Computed values

organosilicate glass (SiCOH) with one methyl group to three Si (modelled as Si30C10O55H30), reaction Si-CH3 + HBr → Si-Br + CH4 of one molecule with one Si-CH3 bond, at one 1.83 Å bond picked as typical, with the attacked Si bonded to 3 O and 1 C, and the leaving C to 3 H and 1 Si at angles of 110°, 110° and 112° to the bond by PBE0-D3(BJ) on r2SCAN+rVV10 geometries (remark: the same calculation in r2SCAN+rVV10 missed its lab check on reaction energies; the glass is a bond-switching model) → ΔE_rxn (vs. free molecule + empty glass, by-product removed to the gas phase, negative = favourable) -0.92 eV
CH2C(CH2)N(ads) → CH2C(CH)N(ads) + H(ads) on NiSi(010) (Ni/Si termination, b < a < c) by optB88-vdW//rev-vdW-DF2 (remark: not checked against measurements) → ΔE_rxn (species adsorbed separately) 0.56 eV
α-cristobalite SiO2(101) with 4.9 single silanols per nm², reaction O-SiH2(NHtBu)* + OH → O-SiH(NHtBu)* + H2O (hydrogen abstraction by a radical; following O-H* + SiH2(NHtBu)2 → O-SiH2(NHtBu)* + tBuNH2; the grafted Si is bonded to one O of the surface), 1.63 nm² cell by r2SCAN+rVV10 (remark: not checked against measurements) → ΔE from infinitely separated reactants to infinitely separated products -1.23 eV, energy of the adsorbed products relative to the separated reactants, prior to desorption -1.41 eV, desorption energy E_des of the gaseous product 0.17 eV
reaction Hf(CH3O)(MeCp)2(CH3)* + H* → Hf(MeCp)2(CH3)* + CH3OH* on Hf/N-terminated HfN(100) by RPBE//rev-vdW-DF2 (remark: this method puts whole depositions too far uphill) → ΔE_rxn (species adsorbed separately) 1.72 eV
NiAl(110) with 4.3 Br per nm² on its terrace, etch step *NiBr + *Br → NiBr2(g) (the Ni is an adatom, and takes Br from the terrace), cell area 0.92 nm² by rev-vdW-DF2//r2SCAN+rVV10 (remark: not checked against measurements) → reaction energy to the most stable adsorbed product state found -0.15 eV
reaction Al(hfac)* → Al* + hfac* on Al-terminated θ-CuAl2(001) precovered with 8.2 F per nm², 1.83 nm² cell, hfac: hexafluoroacetylacetonate by r2SCAN+rVV10//rev-vdW-DF2 (remark: this method puts whole depositions too far uphill; the surface itself rearranges; the layer rearranges into a lower form than its reference; an adsorbed state may be short-lived; may include a further rebuilding of the surface) → ΔE_rxn (species adsorbed separately) -0.02 eV
biaxially strained H-covered Si(001)-(2×1), ε = −1.5%, reaction H* + H* → H2(g) (recombinative desorption; both atoms leave one Si atom) with both atoms from the first of two neighbouring top atoms that aren't dimerised (SiH-H and SiH-H), surface supercell of 2.29 nm² by r2SCAN+rVV10 (remark: not checked against measurements) → ΔE(ads. products), pre-desorption reaction energy 1.92 eV
H atom transfer from adsorbed NH2 to the Si-terminated Mo5Si3(110) surface, leaving NH* by RPBE//rev-vdW-DF2 (remark: not checked against measurements) → ΔE_rxn (species adsorbed separately) -0.06 eV
reaction Ru(C2H5)Cp(CO)2* → Ru(C2H4)Cp(CO)2* + H* on Ru(10-11) by rev-vdW-DF2 (remark: this method puts whole depositions too far uphill; a ligand is bound by another atom than usual; an adsorbate's ring lies on the surface, and has nearly left its metal) → ΔE_rxn (species adsorbed separately) -1.69 eV
the reaction SiH3N(CH3)2* → SiH2N(CH3)2* + H* on Si-terminated C54-TiSi2(111) precovered with 8.8 Si per nm², 1.36 nm² cell by RPBE//rev-vdW-DF2 (remark: not checked against measurements) → ΔE_rxn (species adsorbed separately) -0.63 eV
step MoO(OH)Cl2* → MoOCl2* + OH* on the tetragonal polymorph of MoSi2, (110) facet, Mo/Si-terminated by rev-vdW-DF2 (remark: this method puts whole depositions too far uphill) → ΔE_rxn (species adsorbed separately) 0.05 eV
loss of one F atom from adsorbed SiH2F2 to the Si/Ti-terminated Ti5Si3(0001) surface, leaving SiH2F* and F* by optB88-vdW//rev-vdW-DF2 (remark: not checked against measurements; the program warned about an electronic state) → ΔE_rxn (species adsorbed separately) -1.01 eV
elementary step CHNC* + * → CH* + CN* on Pt(111) by r2SCAN+rVV10//rev-vdW-DF2 (remark: not checked against measurements) → ΔE_rxn (species adsorbed separately) -0.62 eV
AlCl4* → AlCl3* + Cl*, Al/Cu-terminated η2-CuAl(001), axes b < c < a by r2SCAN+rVV10//rev-vdW-DF2 (remark: this method puts whole depositions too far uphill) → ΔE_rxn (species adsorbed separately) -0.34 eV
bare TiN(100), etch step ClF3(g) → Cl (on 1 Ti) + 3 F (each on 1 Ti) (ClF3 breaking its Cl-F bond), 1.16 nm² cell by RPBE//r2SCAN+rVV10 (remark: not checked against measurements) → reaction energy relative to the separated reactants -11.83 eV
Nb2O5 with an amorphous structure, reaction Nb-O + HBr → Nb-Br + H-O of one molecule with one Nb-O bond, average of 3 typical bonds by PBE0-D3(BJ) on r2SCAN+rVV10 geometries (remark: the same calculation in r2SCAN+rVV10 missed its lab check on reaction energies; a learned potential made the glass; the search is unsure in glasses with a metal; many such bonds gave no path; at some sites the attacked bond doesn't fully break) → E(product) − E(empty glass) − E(free molecule) 0.10 eV
the reaction Ir(CH3C(O)CHC(CH2)O)(C2H4)2* → Ir(C2H4)2* + CH3C(O)CHC(CH2)O* on Ir(100) by optB88-vdW//rev-vdW-DF2 (remark: this method puts whole depositions too far uphill; a bond is so stretched that an adsorbate may be little more than its pieces) → ΔE_rxn (species adsorbed separately) -0.77 eV
reaction TaH2(NH3)Cp2* → TaH(NH3)Cp2* + H* on N-terminated ε-TaN(10-11) by RPBE//rev-vdW-DF2 (remark: this method puts whole depositions too far uphill; an adsorbate's ring lies on the surface, and has nearly left its metal) → ΔE_rxn (species adsorbed separately) -0.30 eV
elementary step CH3CHCH2* → CH2CHCH2* + H* on RhAl(110) (Al/Rh termination, Al(CH3) precoverage 5.9 nm⁻²), A = 1.01 nm² by optB88-vdW//rev-vdW-DF2 (remark: not checked against measurements; the surface itself rearranges; an adsorbed state may be short-lived) → ΔE_rxn (species adsorbed separately) 1.19 eV
AlCl* → Al* + Cl* on RuAl(110) (Al/Ru termination) by r2SCAN+rVV10//rev-vdW-DF2 (remark: this method puts whole depositions too far uphill; the slab's lower magnetic state isn't used) → ΔE_rxn (species adsorbed separately) 0.36 eV
SiBCN (amorphous, 8 at% H, model formula Si28B24N54C8H10), reaction Si-N + CH3OH → Si-OCH3 + H-N of one molecule with one Si-N bond, average of 3 typical bonds by rev-vdW-DF2 on r2SCAN+rVV10 geometries (remark: the same calculation in r2SCAN+rVV10 missed its lab check on reaction energies; the glass is a bond-switching model; this glass's gap and easiest reactions may be those of defects; many such bonds gave no path; at some sites the attacked bond doesn't fully break) → E(product) − E(empty glass) − E(free molecule) 1.72 eV
reaction Ni(iPr-amd)2* → Ni(iPr-amd)* + iPr-amd* on Al-terminated Ni2Al3(10-11), iPr-amd: N,N'-diisopropylacetamidinate by RPBE//rev-vdW-DF2 (remark: this method puts whole depositions too far uphill) → ΔE_rxn (species adsorbed separately) -1.87 eV
fluorinated silicate glass (SiOF) containing 7 at.% F (Si36F8O68 cell), reaction Si-F + H2S → Si-SH + HF of one molecule with one Si-F bond, one site selected for low TS energy, d(Si–F) = 1.58 Å, attacked Si with 1 F and 3 O neighbors, leaving F with 1 Si by r2SCAN+rVV10 (remark: this method missed its lab check on reaction energies; the glass is a bond-switching model) → ΔE_rxn (vs. free molecule + empty glass, by-product removed to the gas phase, negative = favourable) 0.84 eV
bond scission in SiCl2F2* yielding SiClF2* + Cl* on Si-terminated HfSi(210) (axes chosen so that b < c < a) by RPBE//rev-vdW-DF2 (remark: not checked against measurements) → ΔE_rxn (species adsorbed separately) -1.48 eV
elementary reaction SiCl2CH3* → CH3* + SiCl2* on the Sc–Si termination of ScSi(010) (indices for a cell with c < a < b) by optB88-vdW//rev-vdW-DF2 (remark: not checked against measurements) → ΔE_rxn (species adsorbed separately) 0.16 eV
the reaction HCN* → CH* + N* on Si-terminated tetragonal WSi2(112) precovered with 12.1 N per nm², 1.24 nm² cell by r2SCAN+rVV10//rev-vdW-DF2 (remark: not checked against measurements; the surface itself rearranges; the layer rearranges into a lower form than its reference; the layer rearranges into a higher form than its reference, and a lower one may exist; the layer has a lower arrangement that the search missed; may include a further rebuilding of the surface) → ΔE_rxn (species adsorbed separately) -0.60 eV
the reaction SiH2F* → SiHF* + H* on Si-terminated ZrSi2(021) (axes c < a < b) by RPBE//rev-vdW-DF2 (remark: not checked against measurements) → ΔE_rxn (species adsorbed separately) -0.31 eV
GeSe with an amorphous structure, reaction Ge-Ge + HCl → Ge-Cl + H-Ge of one molecule with one Ge-Ge bond, one 2.6 Å Ge–Ge bond picked for a low transition state, attacked Ge bonded to 3 Se and 1 Ge, leaving Ge bonded to 2 Se and 1 Ge at 92° and 93° to the bond by r2SCAN on r2SCAN+rVV10 geometries (remark: the same calculation in r2SCAN+rVV10 missed its lab check on reaction energies; a learned potential made the glass; the attacked bond doesn't fully break) → E(product) − E(empty glass) − E(free molecule) 0.57 eV
loss of one F atom from adsorbed SiCl3F to the Co/Si-terminated CoSi2(110) surface, leaving SiCl3* and F* by rev-vdW-DF2 (remark: not checked against measurements) → ΔE_rxn (species adsorbed separately) -0.61 eV
PCH3* → CH3* + P* on Cu(111) by RPBE//rev-vdW-DF2 (remark: not checked against measurements) → ΔE_rxn (species adsorbed separately) 0.90 eV
reaction AlH3I* → AlH3* + I* on Al-terminated D023-ZrAl3(110) by r2SCAN+rVV10//rev-vdW-DF2 (remark: this method puts whole depositions too far uphill) → ΔE_rxn (species adsorbed separately) -0.36 eV
otherwise H-covered AlN(0001), reaction Cl* + H* → HCl(g) (recombinative desorption) at two neighbouring top atoms (Al-Cl and Al-H), H on three top atoms in four, 1.00 nm² cell by r2SCAN+rVV10 (remark: not checked against measurements) → ΔE_rxn (separated products) 4.25 eV